Calculated properties

the gas-phase dissociative electron attachment e⁻ + ZnEt(OSiMe3) → ZnEt + OSiMe3⁻ was studied in B2GP-PLYP-D3(BJ)//ωB97X-D3(BJ) (remark: not checked against measurements), where its thermodynamic energy threshold E_thr at 0 K equals 1.67 eV.

the aqueous reaction of water with the GaAs model cluster Ga(OH)2(H2O)-AsH2 that breaks the Ga–As bond (microsolvated by 3 additional waters, hydrolysis in pure water) was studied in ωB97M-V/SMD//B3LYP-D4 (remark: this method missed its lab check; no saddle was found, so a constrained structure stands in for it; includes the metal's uptake of water; the metal may hold too few waters), where its Gibbs free energy of TS2 (Ga–As bond cleavage) relative to the separated reactants at 25 °C equals 90.0 kJ/mol.

A surface Hf atom (bonded to 7 O; 1.6 Å below the adsorbate-free surface's top heavy atom) beside intact adsorbed aniline on HfO2(-111) (monoclinic, hydroxylated, 2.3 terminal OH nm⁻² + 2.3 bridging OH nm⁻²) (at a coverage of 0.76/nm²) was studied in r²SCAN ΔSCF on r²SCAN+rVV10 geometries (remark: its lab check passed, but had no case like this; less sure for a transition metal in a compound), where its Hf 4f7/2 binding energy shift relative to the substrate peak equals 0.30 eV, its Hf 4f7/2 core-level shift excluding final-state screening, relative to the same line of the substrate equals 0.18 eV and its final-state component of the Hf 4f7/2 CLS (referenced to the substrate line) equals 0.12 eV.

Within HSE06 on r²SCAN+rVV10 geometries, polar orthorhombic (Pca21) ZrO2 with Ti on 6.25% of the cation sites ((001) film at -2% biaxial strain, one quasi-random Zr30Ti2O64 cell, uniform polarization reversal with oxygen crossing the cation planes, through Pbcm) (remark: not checked against measurements) is found to have an energy barrier to polarisation reversal, ΔEb of 129.9 meV per formula unit.

an unsupported (100) slab of rutile GeO2 (space group P42/mnm) containing 6 cation layers (zero adsorbate coverage) was studied in r²SCAN+rVV10 (remark: not checked against measurements; the k-mesh can miss a band edge), where its IP (average of both sides) equals 8.76 eV, its mean electron affinity of the two faces equals 5.99 eV and its calculated band-gap energy (counting any surface states) equals 2.77 eV.

the gas-phase dissociative ionization e⁻ + TaCl5(AsH3) → TaCl4(AsH3)⁺ + Cl + 2 e⁻ was studied in PBE0-D3(BJ)//ωB97X-D3(BJ) (remark: not checked against measurements), where its thermodynamic energy threshold E_thr at 0 K equals 10.45 eV.

the gas-phase dissociation Hf(MeCp)2Me⁻ → Hf(MeCp)Me⁻ + MeCp was studied in ωB97M-V//ωB97X-D3(BJ) (remark: not checked against measurements), where its energy of dissociation at 0 K equals 4.46 eV.

The reaction Ru(tmm)(CO)3 → Ru(tmm)(CO)2* + CO (Ru(tmm)(CO)3 = tricarbonyl(trimethylenemethane)ruthenium) on TiN(111), with a full layer of F in the places of the next N (0.93 nm² cell, gas at 10 Pa) was studied in transition-state theory on rev-vdW-DF2//r²SCAN+rVV10 (remark: this method missed its lab check on sticking probabilities; a higher saddle may lie on the way), where its activation energy of the reaction from the adsorbed state, from the local Arrhenius slope at 250 °C equals 1.87 eV, its log10 of the first-order rate constant for reaction of the adsorbed species, in s⁻¹, at 250 °C equals -3.9 and its log10 γ (γ = reaction probability per collision) at 250 °C equals -19.0.

thermal ALD of Ru on Ru(0001) using Ru(CH2CHCH2)2(COD) followed by N2O (doses: 10 Pa for 2 s then 100 Pa for 10 s, with 5 s purges, cod: 1,5-cyclooctadiene) was studied in a mean-field microkinetic model on rev-vdW-DF2 (worse than guessing on published processes) (remark: this model missed its lab check; the model has no sink for the precursor's carbon, so any that stays limits growth; self-limited growth), where its net growth per cycle (GPC) of Ru at 400 °C equals 1.4 atoms/nm².

Within r²SCAN-D4//ωB97X-D3(BJ), the gas-phase dissociative electron attachment e⁻ + NiBr(NH2) → NiBr + NH2⁻ (remark: not checked against measurements) is found to have a thermodynamic energy threshold E_thr at 0 K of 2.83 eV.

one Bi atom on free-standing graphene with a divacancy whose 4 rim atoms are replaced by N and O in turn (at the transition state for passing through) was studied in r²SCAN+rVV10 (remark: the spin state depends on the k-mesh; the highest hop lies on one face, not in the crossing), where its Hirshfeld atomic spin moment, Bi equals 0.10 Bohr magnetons and its total magnetisation equals 1 Bohr magnetons.

A C atom (in C6H16HfN2; bonded to 3 H and C; one of 2 alike) of the adsorbed product of the step O-Hf(NEtMe)3* + H → O-Hf(NEtMe)2* + HNEtMe (earlier: Hf(NEtMe)4 binds at O-H and loses NEtMe as HNEtMe) on α-cristobalite SiO2(101) with 4.9 single silanols per nm² (coverage 0.61 per nm²) was studied in HSE06 ΔSCF on r²SCAN+rVV10 geometries (remark: not checked against measurements; the product may have lower forms), where its C 1s core-level shift vs. C bound to 3 H and another C in gas-phase TEMAH equals -0.03 eV.

Within HSE06-D3(BJ)//r²SCAN+rVV10 with a CCSD(T) cluster correction, the reaction Si-H* + SiH4 → Si-SiH3* + H2 (ligand exchange on a hydrogen-ended surface) on H-terminated Si(100)-(2×1) with one H per dimer atom (periodic cell with a 1.18 nm² cross section) (remark: not checked against measurements) is found to have a binding energy of the reactant to the surface (negative if bound) of -0.27 eV, a ΔE from infinitely separated reactants to infinitely separated products of -0.15 eV, a reaction energy ΔEr before product desorption, referenced to the separated reactants of -0.18 eV and a volatile by-product desorption energy of 0.03 eV.

hydroxylated wurtzite ZnO(10-10), with 3.0 terminal OH, 3.0 bridging OH and 3.0 H2O per nm² was studied in PBEsol ΔSCF on r²SCAN+rVV10 geometries (remark: its calibration, in a metal, may not carry over), where its BE(Zn 2p3/2) relative to E_vac for interior atoms ~6 Å beneath the surface (single-line experimental calibration) equals 1025.55 eV.

Within rev-vdW-DF2//r²SCAN+rVV10, the removal of one surface atom as SO2(g) on monolayer MoS2, after adsorbing 8.6 O per nm² (1.40 nm² cell) (remark: not checked against measurements; a rebuilt layer, which a real surface needn't reach; an upper bound; its electronic state is in doubt) is found to have a removal energy at the easiest site found, with any ligands taken from the surface of 0.15 eV.

gas-phase ligand exchange between SiCl4 and Si2H6 to form SiHCl3 and SiH3SiH2Cl was studied in ωB97X-D3(BJ), where its entropy of activation at 298 K and 1 bar (singlet pathway, from separated reactants) equals -146.8 J/(mol K) and its zero-point vibrational energy contribution to the enthalpy of activation from separated reactants along the singlet path equals 6.3 kJ/mol.

Interstitial H (charge 0; as H on metal; nearest metals Zn at 1.7 Å, Ga at 1.9 Å, Ga at 2.7 Å, Zn at 2.9 Å and Ga at 2.9 Å) in gallium zinc oxide (amorphous, 1 Ga per 2 Zn) was studied in LAK on r²SCAN geometries (remark: not checked against measurements; a learned potential made the glass; the structure isn't a minimum in HSE06; this form is never the stable one in HSE06), where its overall ESR hyperfine broadening from In, Ga and H nuclei (standard deviation σ) equals 16.2 mT, its rms width of the whole ESR spectrum from In, Ga and H hyperfine coupling with the dominant nucleus omitted equals 4.9 mT and its fractional spin participation ratio in a supercell of approximately 160 atoms equals 0.037.

Within scalar-relativistic Hartree-Fock, an isolated pair of neutral Ne and Sb atoms (lowest electronic state found, relative to the separate atoms) (remark: not checked against measurements) is found to have a V(r = 3 Å) of 0.190 eV and a V(r = 3.25 Å) of 0.093 eV.

Within HISS, substitutional N on the O site in amorphous In-Zn-O (In:Zn = 2:1) (for EF at the conduction band minimum and ½N2 and ½O2 reservoirs, at the oxygen site formerly bound to zinc at 1.94 and 2.03 Å and indium at 2.19 and 2.20 Å) (remark: a learned potential made the glass; not checked against measurements, and a related check on crystals missed; one site in one model) is found to have a formation energy in charge state +1 of 6.01 eV and a formation energy in charge state -1 of 4.07 eV.

Within r²SCAN on r²SCAN+rVV10 geometries, a Cl atom (bonded to Zr, and to Zn of the surface) of intact adsorbed ZrCl4 on pristine am-InGaZnO4 surface (at a coverage of 0.86/nm²) (remark: one small patch, and a learned potential made the glass) is found to have a Bader atomic charge q(Cl) in the electronic ground state of -0.63 e, a Cl Bader charge (core-hole state, incl. hole charge) of 0.05 e and an extra electrons in the adsorbate's Bader volumes with the core hole relative to the ground state (overestimate of charge transfer) of 0.26.

Within rev-vdW-DF2, the reaction TiBr4* + AlI2* → AlBrI2* + TiBr3* on Al-terminated γ-TiAl(110) (remark: further bonds break past the saddle) is found to have a Ti-Br separation at the saddle point for the dissociating bond of 3.59 angstrom, a Br···Al distance in the TS geometry (bond making) of 2.44 angstrom, a magnitude of the imaginary frequency at the transition state in the rigid-slab approximation of 11 1/cm, a total net Bader charge of the adsorbed species in the TS geometry of -2.11 e and a ΔZPE‡ (forward) of -0.01 eV.

Pca2₁ ZrO2 with Y on 6.25% and Ta on 6.25% of the cation sites ((001) film, -2% biaxial strain, Zr28Y2Ta2O64 SQS cell, single domain, axis 1 = long axis, axis 3 ∥ P (fluorite reference)) was studied in r²SCAN+rVV10 (remark: not checked against measurements), where its elastic tensor component C11 equals 439 GPa, its elastic tensor component C22 equals 391 GPa, its elastic tensor component C33 equals 398 GPa, its elastic tensor component C23 equals 146 GPa, its elastic tensor component C13 equals 138 GPa and its elastic tensor component C12 equals 196 GPa.

Within r²SCAN-D4//ωB97X-D3(BJ), gaseous CoF2(NH2) (name: amidodifluorocobalt) (remark: not checked against measurements; a ground state's spin is unsure) is found to have a first adiabatic ionization energy of 9.93 eV.

Si0.5Ge0.5(100)-(2×1), with one H on each dimer atom, after replacing 1.6 H per nm² by Cl (lateral cell area of 1.23 nm²) was studied in r²SCAN+rVV10 (remark: one random arrangement of the alloy; this method missed its lab check on level shifts), where its valence band maximum of the slab relative to vacuum equals -5.40 eV and its LUMO energy of the slab with respect to the vacuum level equals -3.96 eV.

Within harmonic transition-state theory on rev-vdW-DF2, RhCl(CO)2* + Zn* -> Rh(CO)2* + ZnCl* on Rh (111) (remark: this method missed its lab check on barriers; close to its periodic image, so may depend on the cell's size; a lower path, on which other bonds change too, may exist) is found to have a log10(kf/s⁻¹) at 200 °C, per site at unit coverages of 8.2, a log10(kf/s⁻¹) at 300 °C, per site at unit coverages of 9.1, a log10(kf/s⁻¹) at 400 °C, per site at unit coverages of 9.8 and a lg(k_rev/s⁻¹) at 300 °C, site-normalised, unit coverages of 8.8.

Mn on the Al site at the coincidence interface between Al3Sc(111) and O-terminated α-quartz SiO2(0001) (area per solute 0.87 nm², supercell with 3:4 surface cells, rotation angle 30°, in-plane strains in SiO2 of 1.7% and 1.7%) was studied in r²SCAN (remark: not checked against measurements; an idealized interface, with no sites tried inside the SiO2; the partner has distorted; a lower structure may exist; the conductor would break within itself first; the fracture surfaces are metastable; the bare oxygen-rich face may have a lower form), where its free-surface segregation energy (substitutional, bulk Al3Sc reference, solute on the Al3Sc fracture face, negative = binding) equals -0.02 eV.

an unsupported 8-cation-layer Hf0.5Zr0.5O2 (-101) slab cleaved from the monoclinic P21/c phase (Hf and Zr ordered in alternating planes, 2 × (O → 2 F) per face per 35 Å² surface cell) was studied in one-shot HSE06 on r²SCAN+rVV10 orbitals and geometries (remark: not checked against measurements), where its surface energy γ (mean of both faces, relative to the crystal and free HF and H2O at 0 K) equals -0.54 J m-2, its relative energy ΔE with the bulk m-phase (P21/c) and isolated HF and H2O at 0 K as reference states equals -147.2 meV per cation, its substitution energy per O replaced with 2 F, relative to the clean slab, with HF as reactant and H2O as by-product (negative if exothermic) equals -2.135 eV and its ionisation potential shift relative to the clean slab (measured from the bulk valence band maximum, averaged over the two faces) equals 2.50 eV.

Al_Hf in the TaC(001)/m-HfO2(001)/TaC(001) stack (2.2 Å from the outermost electrode layer at interface 1, site with 1 C + 5 O nearest neighbours, areal density 7.5×10¹³ cm⁻²) was studied in r²SCAN (remark: one site in one model), where its number of electrons transferred from the defect to the electrode (Bader) equals -0.23, its nearest-neighbor distance of the Al atom, to O equals 1.81 angstrom and its charge state of the Al atom by Bader charge partitioning equals 2.55 e.

Within rev-vdW-DF2 on r²SCAN+rVV10 geometries, V adatom on free-standing h-BN monolayer containing a four-atom nanopore (one N and its three nearest neighbours) with one H attached to each of its 6 rim atoms (remark: the same calculation in r2SCAN+rVV10 missed its lab check) is found to have an Eb at the lowest-energy site, relative to the free atom (positive = bound) of 0.80 eV, a penetration transition-state energy vs. free atom of 0.11 eV, a relative energy of the deepest site (zero: adatom on pristine sheet) of -0.03 eV and an energy of the penetration transition state referenced to the adatom on the pristine sheet of 0.88 eV.

Within r²SCAN, an O atom (bonded to 2 Ga and 1 Zn; to 2 Ga and 2 Zn without the defect; 3.72 Å from the defect) at interstitial H (charge +1; as a hydroxyl; nearest metals Ga at 2.3 Å, Ga at 2.4 Å, Zn at 2.4 Å, Ga at 2.7 Å and Ga at 2.8 Å) in gallium zinc oxide (amorphous, 5 Ga per 1 Zn) (remark: not checked against measurements; a learned potential made the glass; without the cell's charged background, about 0.2 eV higher per unit of positive charge; with the core hole its sign may differ) is found to have an initial-state O 1s binding energy relative to the average for oxygen in the defect-free film of -0.02 eV and an initial-state chemical shift of the O 1s XPS binding energy from the same atom's defect-free value of -0.50 eV.

The reaction [C6H6N]* + TiCl4 → Cl* + [C6H6N]TiCl3 at a full inhibitor layer of aniline (bound by aniline + OH* → C6H6N* + H2O; 2.7 per nm²), less one molecule per cell, on non-crystalline TiO2 with 4.1 surface OH groups per square nanometer (lateral cell area: 1.46 nm²) was studied in optB88-vdW//r²SCAN+rVV10 (remark: not checked against measurements; in the adsorbed product the ligand only bridges to the surface; one patch of a glass that a learned potential made), where its reaction energy to the adsorbed products, relative to the separated reactants equals -1.11 eV.

substitutional P at the Ti site 5.1 Å below the Si/Ti-terminated Ti5Si3(0001) surface (off-site relaxation of P) was studied in BEEF-vdW on rescaled rev-vdW-DF2 geometries (remark: the same calculation in rev-vdW-DF2 missed its lab check on pure metals), where its P-on-Ti defect formation energy E_f (chemical potentials: gas-phase PH3 − 3/2 H2 for P, elemental solid for Ti) equals 1.15 eV.